PBEsol on HSE06 geometries predicts that the Mg-N pair (MgGa–NO) in beta-gallium oxide (space group C2/m, no. 12) (charge +3, spin 1/2, on the O site with 3 Ga at a mean 1.91 Å and the Ga site with 6 O at a mean 2.00 Å, about C1 symmetry, nucleus: Ga with 4 O at 1.79 to 2.03 Å, 2.76 Å from the atom with the most spin) (remark: the isotropic part lacks core polarization) has an isotropic ⁶⁹Ga hyperfine coupling a of 57.3 MHz and an axial ⁶⁹Ga hyperfine coupling b (A∥ = a + 2b) of 6.60 MHz.
PBEsol on HSE06 geometries predicts that Nb on the Ga site (NbGa) in gallium nitride (charge +1, spin 1/2, about C1 symmetry, nucleus: Ga with 4 N at 1.94 to 1.97 Å, 3.29 Å from the atom with the most spin) (remark: the isotropic part lacks core polarization) has an isotropic ⁶⁹Ga hyperfine coupling a of 100 MHz and an axial ⁶⁹Ga hyperfine coupling b (A∥ = a + 2b) of 4.54 MHz.
r²SCAN on HSE06 geometries gives the Si-vacancy pair (SiAs–VAs) in gallium arsenide (charge +1, spin 1/2, about Cs symmetry, nucleus: Ga with 1 Si at 2.35 Å and 2 As at 2.42 Å, 4.32 Å from the atom with the most spin) (remark: this charge is never the stable one; the isotropic part lacks core polarization; in a test radical the isotropic part was over 25% off the all-electron value) an isotropic ⁶⁹Ga hyperfine coupling a of 18.3 MHz and an axial ⁶⁹Ga hyperfine coupling b (A∥ = a + 2b) of 11.0 MHz.
PBEsol on HSE06 geometries gives Ga on the Zr site (GaZr) in monoclinic zirconia (space group P2₁/c, no. 14) (charge 0, spin 1/2, about C1 symmetry, nucleus: Ga with 6 O at 1.91 to 2.16 Å, part of the defect, 2.16 Å from the atom with the most spin) (remark: a lower, rearranged state exists; the isotropic part lacks core polarization) an isotropic ⁶⁹Ga hyperfine coupling a of -48.8 MHz and an axial ⁶⁹Ga hyperfine coupling b (A∥ = a + 2b) of -0.79 MHz.
HSE06 hybrid DFT predicts that the Ga-Ga pair (GaGe–GaGe) in rutile germanium dioxide (charge 0, spin 1, about Cs symmetry, nucleus: Ga with 6 O at 1.89 to 2.06 Å, part of the defect, 2.06 Å from the atom with the most spin) (remark: the isotropic part lacks core polarization) has an isotropic ⁶⁹Ga hyperfine coupling a of -19.1 MHz and an axial ⁶⁹Ga hyperfine coupling b (A∥ = a + 2b) of 0.18 MHz.
HSE06 hybrid DFT gives the Mg-Mg pair (MgGa–MgGa) in gallium phosphide (charge -1, spin 1/2, about C2v symmetry, nucleus: Ga with 4 P at 2.35 to 2.37 Å, 5.97 Å from the atom with the most spin, mean of 2 alike) (remark: probably depends on the cell's size; rough, as it's sensitive to the k-mesh; the isotropic part lacks core polarization) an isotropic ⁶⁹Ga hyperfine coupling a of -13.7 MHz and an axial ⁶⁹Ga hyperfine coupling b (A∥ = a + 2b) of 4.64 MHz.